Simulation summary

AuSr2N [Cmcm, no. 63] by r2SCAN, from the Fermi surface → average plasma frequency 0.83 eV
Pd8AuTe2 [C2/m] by r2SCAN meta-GGA → G-modulus 28 GPa, E 77 GPa
Cu2Li7N3 [R-3m, no. 166] by HSE06 hybrid DFT → calculated electronic band gap 1.07 eV
In2IrRh [Fm-3m, no. 225], (210) face by r2SCAN meta-GGA → γ_surf 1.46 J/m²